First-principles data

1. cubic MoZrBa2O6 (space group Fm-3m), uniaxial [111] strain of -3.6%, laterally clamped: LDA (remark: doubtful) largest on-site spin moment 0.000 Bohr magnetons